GGA-PBEsol gives a neutral Cu interstitial in InGa2AlAs4 (space group C2/m) (32-atom cell, from the pure elements) a formation energy E_f of -0.14 eV.

PBEsol+SOC predicts that the neutral H interstitial (H_i) in β1-K2UF6 (27-atom supercell) (remark: doubtful: the moment doesn't fit the electron count, so bands are partly filled on this k-mesh) has a total spin magnetic moment of the cell of 5.758 μB, a largest on-site spin moment of 1.887 μB and a largest magnitude of the atomic orbital moment μL of 3.320 μB.

LDA gives a neutral Mg vacancy (next to 10 Mg and 2 Mn) in Mg14MnGa (space group P-6m2) (48-atom cell) an average DOS within approximately ±0.4 eV of the Fermi level of 0.488 states/eV per atom, a degree of spin polarisation around EF of -25.05 % and a largest on-site spin moment of 3.560 μB.

BEEF-vdW predicts that HfZrTiNi4AsP3 (space group #6) (remark: doubtful: it includes the strain energy of another functional's geometry) has a ΔEf of -0.90 eV/atom.

HSE06 predicts that Ag8Ge (silver germanide) (space group #12) (remark: doubtful) has an average DOS within approximately ±0.4 eV of the Fermi level of 0.218 states/eV per atom.

r²SCAN+SOC predicts that a (100)-oriented surface of Pd-Au-Al compound Pd2Au6Al (space group #12) (thickness t = 21.1 Å) (remark: doubtful: it includes the strain energy of another functional's geometry) has a surface energy γ of 1.07 J m⁻².

r²SCAN gives the Lu-Pt-Sn compound LuPtSn (space group #189) a ΔEf of -1.14 eV/atom.

HSE06 gives a neutral Sb-on-Ti antisite (14-fold site) in Ti6CoSb2 (space group P-62m) (27-atom cell) an average DOS within approximately ±0.4 eV of the Fermi level of 0.553 states/eV per atom.

GGA-PBEsol gives the (100) Rb2KOCl surface (space group #63) (thickness t = 4.1 Å) an ionization energy of 1.96 eV.

HSE06 gives LuScV2O8 (lutetium scandium vanadium oxide) (space group #82) (remark: doubtful) an electron band mass of 2.10 m_e.

LDA gives Zn on the Ga site (Zn_Ga) (next to 2 N) in Ga4NAs3 (space group #38) (1 of 16 replaced) an average DOS within approximately ±0.4 eV of the Fermi level of 0.176 states/eV per atom.

GGA-PBEsol predicts that Ni on the Fe site (Ni_Fe) in FeB (iron boride) (space group #63) (1 of 12 replaced) has a substitution energy of 0.29 eV.

HSE06 predicts that Ni on the Al site (Ni_Al) in Ru-Al compound RuAl2 (space group #139) (1 of 18 replaced) (remark: doubtful) has a total spin magnetic moment of the cell of 0.000 μB and a largest on-site spin moment of 0.000 μB.

HISS predicts that a neutral Pd-on-In antisite defect (Pd_In) in Pd-Cu-In compound PdCu4In (space group #216) (24-atom supercell) has an average DOS within approximately ±0.4 eV of the Fermi level of 0.262 states/eV per atom.

LDA predicts that the Sc-Co-Au compound Sc5Co2Au (space group #69) has an average DOS within approximately ±0.4 eV of the Fermi level of 1.118 states/eV per atom.

SCAN gives Br on the B site (Br_B) in AlB2-type NbB2 (dopant: Br, 12.5%) an average DOS within approximately ±0.4 eV of the Fermi level of 0.387 states/eV per atom.